Na₃IrH₆ (#62) by r2SCAN → average QTAIM atomic volume of Na 9.7 Å³, average QTAIM atomic volume of Ir 21.5 Å³, average QTAIM atomic volume of H 10.7 Å³
FePd5S (P4/mmm) by r2SCAN → nearest-neighbour bond length d(Pd–S) 2.47 angstrom, nearest-neighbour bond length d(Fe–Pd) 2.74 angstrom, NN Pd–Pd separation 2.74 angstrom
Rb2TlCo2F7 (Imm2) by r2SCAN+U shifted to the HSE06 gap → long-wavelength refractive index 1.61, high-frequency relative permittivity 2.60, refractive index at 589 nm 1.63, birefringence Δn at long wavelengths 0.003, optical anisotropy Δn (589 nm) 0.004, Abbe's number 52
YAgAl2 (R-3m) by r2SCAN → wavelength at the reflectance minimum 600 nm, R_min at the reflectivity dip 51 %
PuVCl6 (C2/m) by r2SCAN+U+rVV10 → chlorine 3p band centre (filled states only, Fermi level at zero) -3.42 eV
Sc₃OsC₄ (#12) by r2SCAN → average QTAIM charge of Sc 1.68 e, average QTAIM charge of Os -0.15 e, average QTAIM charge of C -1.22 e
Y4RhSb (C2/c) by r2SCAN → net magnetic moment μ 0.00 μB per atom
Nd2Ti3O8Cl2 (Pbcn) by r2SCAN → Cl 3p orbital occupancy per atom 5.4, VBM-referenced center of mass of the occupied Cl 3p partial DOS -1.47 eV
melilite-type Ba₂MnSi₂O₇ by r2SCAN+U → barium electric field gradient (V_zz) -8.20 ×10²¹ V/m², asymmetry parameter of the electric field gradient at Ba 0.54, modulus of the barium nuclear quadrupole coupling e²Qq/h 46.8 MHz, highest nuclear quadrupole resonance frequency of barium 24.5 MHz, manganese electric field gradient (V_zz) 5.93 ×10²¹ V/m², asymmetry parameter of the electric field gradient at Mn 0.00
Os₂O₅ (#15) by r2SCAN → nearest-neighbour bond length d(Os–O) 1.85 angstrom
La₅AgGa₄ (#123) by r2SCAN → bulk modulus K 55 GPa
Ba3Lu2O5S (P4/mmm) by r2SCAN → energy above hull (E_hull) 19 meV per atom, cohesive energy 6.11 eV per atom, calculated density 6.86 g/cm3
Ca₂Mg₃Si₄ (#12) by r2SCAN → unscreened Drude plasma frequency ħω_p 2.30 eV, lowest unscreened intraband plasma energy over electric-field directions 1.24 eV, lowest bulk plasmon energy 13.86 eV, total solar absorptance of an opaque surface 54 %, luminous transmittance of a 10 nm thick film 25 %, width of the hyperbolic frequency range 0.00 eV
Y₃IrPtAgIn₃ (#174) by r2SCAN → ε_1 at 633 nm 0.77, ε″(633 nm) 20
Cs3NdSm2Te6 (C2/m) by r2SCAN+rVV10 → formation enthalpy -1.68 eV per atom
La3Ru4Ge4 (I-43m) by r2SCAN → nearest-neighbour bond length d(Ru–Ge) 2.41 angstrom, nearest-neighbour bond length d(La–Ge) 3.14 angstrom